Simulation summary

| compound | case | functional | remark | A_iso(27Al) of the atom with the highest spin population, q = +1 [MHz] |
|---|---|---|---|---|
| oxygen vacancy near the interface of germanium (001) with Al2O3 | interface 2 between the lower (001) face of Ge and amorphous Al2O3, 6.0 Å into the Al2O3, 3 Al nearest neighbours | HSE06 | one site in one model; this method missed its lab check | 737.2 |
| O vacancy near the a-Al2O3/monolayer-WSe2 interface | d = 4.1 Å from interface 1 into a-Al2O3, local coordination 4 × Al | HSE06+D3(BJ) | one site in one model; this method missed its lab check | 377.7 |